First-principles data

* V_O with added F near the a-HfO2/a-In2O3 interface, 6.5 Å into the a-In2O3 from interface 1: HSE06 hybrid DFT (remark: one site in one model; a lower structure may be missing; not checked against measurements) E_b (positive if bound) vs. interstitial F 5.8 Å into amorphous In2O3, E_F at the valence band maximum of amorphous In2O3 -0.70 eV, energy to release F to an interstitial site 5.8 Å into amorphous In2O3, Fermi level at mid-gap of amorphous In2O3 1.34 eV, E_b(F) referenced to F interstitial 5.8 Å inside a-In2O3, bound > 0, E_F = E_C of a-In2O3 1.95 eV
* CoSi2(111) without adsorbates, its outer trilayer consisting of one Co plane between two Si planes, Ti atom (bonded to 4 N, and to Co of the surface) of intact adsorbed Ti(NMe2)4, at a coverage of 0.91/nm²: r2SCAN ΔSCF on r2SCAN+rVV10 geometries (remark: not checked against measurements; less sure for a transition metal in a compound) core-level Ti 2p3/2 binding-energy shift (relative to Ti bonded to 4 N in gaseous Ti(NMe2)4, after adding the adsorbate-free surface's work function) 0.03 eV, initial-state part of the Ti 2p3/2 shift (relative to Ti bonded to 4 N in gaseous Ti(NMe2)4, after adding the adsorbate-free surface's work function) 3.17 eV, final-state (screening) part of the Ti 2p3/2 shift (relative to Ti bonded to 4 N in gaseous Ti(NMe2)4, after adding the adsorbate-free surface's work function) -3.14 eV
* interstitial O in amorphous In-Ga-Zn oxide (In:Ga:Zn = 2:1:2), at a site where it rests at charge 0 as a peroxide ion, with O bonded to Ga at 1.88 Å, Zn at 2.01 Å, and O bonded to In at 2.12 Å, Zn at 2.16 Å, In at 2.50 Å: HSE06 (relaxed in HSE06) (remark: a learned potential made the glass; not checked against measurements, and a related check on crystals missed; one site in one model) effective correlation energy U -0.83 eV
* unsupported (101) nanosheet comprising 8 cationic layers of orthorhombic Pca21-HfO2, 1×2 slab, polar c axis, 1 added F⁻ at the positive face and as many F on O sites at the negative face per 73 Å² cell: r2SCAN+rVV10 (remark: not checked against measurements) eff. coordination no., cation layer 1 from the positive-polarization side 5.2, eff. coordination no., cation layer 2 from the positive-polarization side 6.4, eff. coordination no., cation layer 3 from the positive-polarization side 6.7, eff. coordination no., cation layer 4 from the positive-polarization side 6.7, eff. coordination no., cation layer 5 from the positive-polarization side 6.7, eff. coordination no., cation layer 6 from the positive-polarization side 6.8
* TaN (11-23) twin boundary (WC type): PBEsol + Landauer transport (remark: the same calculation in r2SCAN missed its lab check on pure metals' clean boundaries; sensitive to the cell, as the crystal has few channels) specific resistance (resistance × area) 28.8 fΩ m², mean electron reflection probability 51.4 %, Landauer conductance per unit area 0.01789 ×10¹⁵ S/m²
* Ti (P63/mmc), interstitial C at the I2 stacking fault on (0001): RPBE on r2SCAN geometries (remark: not checked against measurements; may be too low, as whole planes slid) segregation energy for the most stable site in the planar fault, with negative values meaning binding -0.155 eV
* substitutional Ti at a lattice site 1.7 Å below the ferromagnetic Ni(100) surface: RPBE on rescaled rev-vdW-DF2 geometries (remark: the same calculation in rev-vdW-DF2 missed its lab check on pure metals) Ti-on-Ni substitutional formation energy E_form with chemical potentials from the elemental solids (Ni ferromagnetic) -1.57 eV, segregation energy relative to the equivalent site 5.2 Å below the surface (negative if this site is favored) -0.15 eV
* amorphous WO3 with an OH density of 4.1 nm⁻², as a model of native W oxide, ethanol adsorbed, lateral cell area: 1.46 nm²: transition-state theory on r2SCAN+rVV10 (remark: not checked against measurements; one patch of a glass that a learned potential made) Arrhenius parameter E_a of molecular desorption at 250 °C 0.90 eV, log10 of the desorption prefactor of the molecularly adsorbed species in s⁻¹ at 250 °C 17.9, log10 of the rate coefficient for molecular desorption in s⁻¹ at 150 °C 7.2, log10 of the rate coefficient for molecular desorption in s⁻¹ at 250 °C 9.2, log10 of the rate coefficient for molecular desorption in s⁻¹ at 350 °C 10.6, log10 of the rate coefficient for molecular desorption in s⁻¹ at 450 °C 11.6
* (CH3)3CNH* dissociation to (CH3)3CN* + H* at the (110) surface of tungsten: r2SCAN+rVV10//rev-vdW-DF2 (remark: not checked against measurements) reaction energy at infinite separation of the adsorbed species -1.41 eV
* gas-phase dissociation GaMe2(NH2) → GaMe(NH2) + CH3: r2SCAN-D4//ωB97X-D3(BJ) (remark: not checked against measurements) bond strength (BDE, 0 K) 3.02 eV
* intermediate minimum on the potential energy surface for the gas-phase oxidative addition RhCl(PF3) + SiH2Cl2 → Rh(SiH2Cl)Cl2(PF3), triplet, with both the old and the new bonds, off the path: ωB97X-D3(BJ) r(Si–Cl) of the scissile bond 2.07 Å, silicon-chlorine bond order from Mayer analysis for the bond that the reaction breaks 1.03, distance between the Rh and Si atoms that become bonded in the reaction 2.51 Å, Mayer bond order of the Rh–Si bond formed in the reaction 0.40, distance between the Rh and Cl atoms that become bonded in the reaction 2.68 Å, Mayer bond order of the Rh–Cl bond formed in the reaction 0.30
* amorphous multicomponent oxide with In, Ga and Zn cations in a mole ratio of 2:1:1, In atom (neighbours O at 2.05, 2.07, 2.07 and 2.10 Å; nearest metal Ga at 2.98 Å; 2.12 Å from the defect) at an O vacancy (charge +2; the missing O was bonded to 4 In; nearest metals In at 2.1 Å, In at 2.2 Å, In at 2.6 Å, In at 2.9 Å and In at 3.5 Å): LAK ΔSCF on r2SCAN geometries (remark: not checked against measurements; a learned potential made the glass; without the cell's charged background, about 0.2 eV higher per unit of positive charge) In 3d BE shift vs. mean In BE of the defect-free film 0.26 eV
* gaseous BiEt: PBE0-D3(BJ) electric dipole moment 0.53 D, energy of the highest occupied molecular orbital -5.70 eV, theoretical frontier orbital energy gap 3.32 eV, zero-point vibrational energy 168.3 kJ mol⁻¹, standard-state entropy at 298 K 315 J/(mol K), harmonic wavenumber of the strongest infrared band 3028 cm⁻¹
* an isolated pair of neutral P and Zr atoms, lowest electronic state found, the interaction energy over the bare nuclei's repulsion: scalar-relativistic r2SCAN (remark: not checked against measurements) Coulomb screening function at an internuclear distance of 0.2 Å 0.254, Coulomb screening function at an internuclear distance of 0.25 Å 0.195, Coulomb screening function at an internuclear distance of 0.3 Å 0.153, Coulomb screening function at an internuclear distance of 0.35 Å 0.123, Coulomb screening function at an internuclear distance of 0.4 Å 0.101, Coulomb screening function at an internuclear distance of 0.45 Å 0.0832
* HfO2/SiO2 on Si(001) (model 2), O atom (bonded to 3 Hf at 1.98 to 2.10 Å; 1.7 Å into the amorphous HfO2 from the SiO2/HfO2 interface nearest the channel's lower face) in a stack: HSE06 ΔSCF (remark: atoms' shifts narrowly missed their lab check; one small model of the interface; includes this model's interface dipole) O 1s binding energy shift with respect to the average peak position within the amorphous SiO2 on the upper surface of the channel -1.89 eV
* HfF4 molecule adsorbed on an amorphous Si2N2O surface bearing 1.7 NH2, 3.4 OH and 3.4 NH per square nanometer, molecular adsorbate, areal density 0.85 nm⁻²: rev-vdW-DF2//r2SCAN+rVV10 (remark: not checked against measurements; one small patch, and a learned potential made the glass; the surface is metastable, as it has a lower form) electronic adsorption energy ΔE_ads, exothermic negative -1.60 eV
* [CrF5(H2O)]2− in water, octahedral structure, 2S + 1 = 4: B3LYP-D4/C-PCM with no outer waters maximum harmonic vibrational wavenumber 3809 cm⁻¹
* reaction CNH(a) → CN(a) + H(a) on PtSi(011), Si termination, b < a < c axis convention: rev-vdW-DF2 (remark: this method missed its lab check; the saddle is mainly another motion than the bond's breaking) forward barrier E_a,fwd, referenced to the adsorbed reactant 0.23 eV
* methylated amorphous SiO2 (a model of SiOCH), with 2.8 Si-CH3 and 1.4 OH per nm², HfCl4 adsorbed on a full inhibitor layer of butylphosphonic acid (bound by BuPO3H2 + OH* → PC4H10O3* + H2O; 0.7 per nm²), 1.45 nm² cell: transition-state theory on HSE06-D3(BJ)//r2SCAN+rVV10 (remark: not checked against measurements; one patch of a glass that a learned potential made; the slab may have a lower form; with estimated vibrations) Arrhenius parameter E_a of molecular desorption at 250 °C 1.76 eV, log10 of the rate coefficient for molecular desorption in s⁻¹ at 150 °C -3.5, log10 of the rate coefficient for molecular desorption in s⁻¹ at 250 °C 0.5, log10 of the rate coefficient for molecular desorption in s⁻¹ at 350 °C 3.2
* Ta–O bond cleavage in TaO(OH)2-OTaO(OH)2 (a cluster model of Ta2O5) by Cl⁻ in aqueous solution, 1 M etchant, 3 more waters treated explicitly, bond from the metal to the incoming group forms first: LC-ωPBE-D3(BJ)/SMD//B3LYP-D4 (remark: this method missed its lab check; includes the metal's uptake of water; the metal may hold too few waters; forms with a further bridge, which can be much lower, were left out) Gibbs free energy of the reactant complex relative to the separated reactants at 25 °C -75.0 kJ mol⁻¹, relative Gibbs energy of TS1 (Ta-Cl formation, 25 °C, separated reactants taken as zero) -43.6 kJ mol⁻¹, G_rel of the intermediate after coordination of a new non-water ligand to the metal and before bond cleavage (25 °C, reference: separated reactants) -67.8 kJ mol⁻¹, Gibbs energy of the Ta–O cleavage transition state (TS2) at 25 °C measured from the reactants at infinite separation -20.0 kJ mol⁻¹, Gibbs free energy change from the separated reactants to the product complex at 25 °C -31.4 kJ mol⁻¹
* amorphous multicomponent oxide with In, Ga and Zn cations in a mole ratio of 2:3:1, O atom (bonded to 3 In and 1 Zn at 2.01 to 2.27 Å), undefected host, quenched structure no. 1: HSE06 on r2SCAN geometries (remark: such values missed their lab check; a learned potential made the glass) C_Q (e²qQ/h) of ¹⁷O -1.89 MHz
* a (001) superlattice of rutile TiO2 and SnO2, 3 and 1 cation planes in turn, stress-free, space group Imma, the ideal rutile cell's axes a ≤ b: DFT-LDA (remark: the same calculation in r2SCAN+rVV10 missed its lab check; undoped rutile TiO2 comes out much too soft) polar soft-mode frequency ω_SM along a 76 cm⁻¹, b-axis soft-mode frequency 76 cm⁻¹, soft-mode frequency ω_s in the c direction 85 cm⁻¹, fraction of the a-axis ionic permittivity due to the soft mode 0.66, relative weight of the soft mode in the phonon part of the permittivity (E ∥ b) 0.66, relative weight of the soft mode in the phonon part of the permittivity (E ∥ c) 0.64
* the gas-phase reaction Mo(thd)3 → Mo(thd)2 + thd, thd: 2,2,6,6-tetramethyl-3,5-heptanedionato: PBE0-D3(BJ) (remark: not checked against measurements) bond dissociation enthalpy (BDE) at 298 K 411.0 kJ mol⁻¹, ΔrS(298 K, 1 bar) 234 J/(mol K)
* intermediate in the gas-phase formation of SnHCl and BH2Cl from SnCl2 and BH3 via ligand exchange, singlet, with both the reactant and the product bonds: PW6B95-D3(BJ)//ωB97X-D3(BJ) (remark: not checked against measurements) ΔH_298 with respect to the isolated reactants -83.2 kJ mol⁻¹